Calculated properties

compound, symmetry, case, theory, result
Y2PdAg, P4/mmm, (110)-plane biaxial strain: +1%, r2SCAN, lowest zone-center optical phonon frequency (negative if imaginary) 75.90 1/cm
Ta4InC2P, P-6m2, -, PBEsol, lowest zone-center optical phonon frequency (negative if imaginary) 75.37 1/cm; phonon-limited in-plane resistivity ρab at 300 K 18.80 μΩ-cm; phonon resistivity ρph parallel to c at T = 300 K 45.89 μΩ-cm; λe-ph 0.532; average distance an electron travels between collisions at 300 K 6.097 nm